Calculated properties

(0001)-oriented wurtzite Al0.67Sc0.33N between shorted (111)-oriented platinum electrodes (8 cation planes thick, ordered alloy with zigzag chains of the rarer cation, fcc Pt strained to fit the film, abrupt single-domain model, with 1 N removed and 1 O added for each outermost cation at its top interface) was studied in PBEsol on r2SCAN+rVV10 geometries (remark: not checked against measurements; a band edge is near the Fermi level in r2SCAN+rVV10, so carriers may spill into the film), where its up-minus-down polarization difference in n-type SBH, averaged over both electrodes equals -1.17 eV.